Computed values

Compound & Space group & System & Theory & Remark & Transverse orbital magnetoresistance Δρ/ρ at Bλ = 100 T nm (averaged over three axes) [%] & Transverse orbital magnetoresistance Δρ/ρ at Bλ = 1000 T nm (averaged over three axes) [%] & Orbital Δρ/ρ (B ∥ I, three-axis average, Bℓ = 100 T nm) [%] & Orbital Δρ/ρ (B ∥ I, three-axis average, Bℓ = 1000 T nm) [%] \\
\hline
orthorhombic YNiSi$_3$ & No. 65 & relaxed using the r2SCAN functional, a the shortest axis and b the longest & HSE06 + Boltzmann transport with a constant mean free path & not checked against measurements & 2.2 & 58 & 0.93 & 19 \\
hexagonal Mg$_2$Tl & No. 189 & geometry optimized at the r²SCAN level & PBEsol + Boltzmann transport with a constant mean free path & not checked against measurements & 3.0 & 55 & 0.97 & 17 \\
hexagonal Zr$_5$Sb$_3$S & No. 193 & geometry optimized at the r²SCAN level & LAK + Boltzmann transport with a constant mean free path & not checked against measurements & 4.5 & 92 & 2.1 & 26 \\
PtHg & P4/mmm & r2SCAN structure & r2SCAN with spin–orbit coupling + Boltzmann transport with a constant mean free path & not checked against measurements & 0.30 & 14 & 0.061 & 1.5 \\
orthorhombic SrPtIn$_2$ & No. 63 & relaxed using the r2SCAN functional, a the shortest axis and b the longest & HSE06 + Boltzmann transport with a constant mean free path & not checked against measurements & 2.0 & 48 & 0.64 & 15 \\
cementite-type Pd$_3$P & - & after r2SCAN structural relaxation, unit cell with c < a < b & HSE06 + Boltzmann transport with a constant mean free path & not checked against measurements & 1.9 & 47 & 0.96 & 19 \\
Ca2Pd2Ag & Immm & r2SCAN structure, axes a < b < c & LAK + Boltzmann transport with a constant mean free path & not checked against measurements & 0.80 & 32 & 0.26 & 9.0 \\
orthorhombic LuPdGa$_2$ & No. 63 & relaxed using the r2SCAN functional, a the shortest axis and b the longest & PBEsol + Boltzmann transport with a constant mean free path & not checked against measurements & 1.0 & 28 & 0.43 & 12 \\
orthorhombic TaNiP & No. 62 & r2SCAN cell and atomic positions, with c > a > b & r2SCAN with spin–orbit coupling + Boltzmann transport with a constant mean free path & not checked against measurements & 6.5 & 200 & 2.0 & 26 \\
hexagonal Hg & No. 191 & geometry optimized at the r²SCAN level & HSE06 + Boltzmann transport with a constant mean free path & not checked against measurements; the lattice has imaginary phonons at 295 K in one or more functionals & 1.2 & 44 & 0.29 & 6.3 \\
tetragonal YRu$_4$Sn$_6$ & No. 121 & geometry optimized at the r²SCAN level & r2SCAN with spin–orbit coupling + Boltzmann transport with a constant mean free path & not checked against measurements & 1.2 & 39 & 0.63 & 19 \\
A15 Mo$_3$Sn & - & geometry optimized at the r²SCAN level & r2SCAN with spin–orbit coupling + Boltzmann transport with a constant mean free path & not checked against measurements & 1.7 & 34 & 0.21 & 2.7 \\